Compound  Case  Functional  Remark  Forward barrier Ea,fwd, referenced to the adsorbed reactant [eV]  Apparent activation barrier, referenced to the gas-phase reactant [eV]  TS energy shift, covered minus clean surface, gas-referenced [eV]
the reaction Ru(C2H5)Cp(CO)2* → Ru(CH3CH)Cp(CO)2* + H* on Ru(0001) precovered with 1.9 (Cp) per nm²  1.59 nm² cell  r2SCAN+rVV10//rev-vdW-DF2  the same calculation in rev-vdW-DF2 missed its lab check on clean surfaces' barriers  0.54  -2.77  0.29